Crystal	Space group	System	Functional	Remark	Result
Cu5AgAu4	Pmmm	-	r²SCAN	-	atomic volume 14.5 Å³ per atom
Cr3Al8	C2/m	-	r²SCAN	metallic, and in good metals electrons carry most of the heat	B/G ratio 1.20; longitudinal speed of sound 7.37 km/s; S-wave velocity VS 4.63 km/s; average acoustic velocity 5.10 km/s; θD 618 K; minimum lattice thermal conductivity κ_min 1.5 W/m·K
FrAgO	I4/mmm	-	r2SCAN+rVV10	-	atomic volume 27.3 Å³ per atom
Sc3Cu3Bi4	I-43d	-	r2SCAN shifted to the HSE06 gap+SOC	-	refractive index extrapolated to infinite wavelength 5.78; electronic part of the relative permittivity (εel) 33.4; RI at 589 nm 4.37; absorption threshold for vertical transitions at α = 1 μm⁻¹ 0.61 eV; theoretical onset energy in excess of the band gap Eg 0.20 eV; absorption threshold for vertical transitions at α = 10 μm⁻¹ 0.86 eV
CrSI	Pmmn	-	r2SCAN+rVV10	-	abs(m_spin) on Cr (SOC) 2.80 μB; total spin mag. moment incl. SO coupling 3.00 μB per formula unit
Na2ReN3	Cmc21	-	r²SCAN	-	principal component of the electric field gradient at the sodium site 0.63 ×10²¹ V/m²; Na quadrupolar asymmetry parameter ηQ 0.79; modulus of the sodium nuclear quadrupole coupling e²Qq/h 1.59 MHz; position of the highest-frequency peak in the sodium NQR spectrum 0.872 MHz; principal component of the electric field gradient at the rhenium site 18.0 ×10²¹ V/m²; Re quadrupolar asymmetry parameter ηQ 0.38
LaPt3Ge2	C2/m	-	r²SCAN	-	electronic density of states N(EF) with SO coupling 0.51 per eV per atom
Hf3CoAl3Si2	P-62m	-	r²SCAN	-	unscreened free-electron (Drude) plasma energy 3.07 eV; smallest eigenvalue of the unscreened plasma frequency tensor 2.77 eV; lowest plasmon frequency 18.34 eV; αs (opaque sample) 46 %; T_lum (film thickness 10 nm) 19 %; bandwidth of hyperbolic dispersion 0.00 eV
Li2Sc2USe6	C2/m	-	HSE	-	theoretical minimum direct band gap 2.20 eV
Nd4GaSbS9	Aea2	121Sb Mössbauer spectrum	r²SCAN	-	Sb Mössbauer isomer shift with respect to InSb -4.48 mm/s; Sb Mössbauer quadrupole coupling constant e²qQ 11.45 mm/s; principal component of the electric field gradient at the antimony site -26.1 ×10²¹ V/m²; Sb quadrupolar asymmetry parameter ηQ 0.68
SrMgIrO6	P312	-	r²SCAN	-	site-resolved magnetic moment (Ir) 0.40 μB; site-resolved magnetic moment (O) 0.05 μB
Na2FeSnO4	P2/m	-	r2SCAN+U	-	theoretical energy gap 1.29 eV
Ta3Mn7FeAl	P3m1	-	r²SCAN	-	slope of ln(magnetic moment) vs. ln(volume) 2.49; bulk modulus −V(∂P/∂V) 132 GPa
Y4Mg3Fe	P4/mmm	-	r²SCAN	-	magnetic moment per atom 0.16 Bohr magnetons per atom
Sc2Mg3Ag2Au	P-4m2	-	r²SCAN	-	interband contribution to ε2 at 3 eV 8.1; interband contribution to ε2 at 5 eV 7.9
Ca3Rh4Ge13	Pm-3n	-	r²SCAN	-	mass density 6.68 g/cc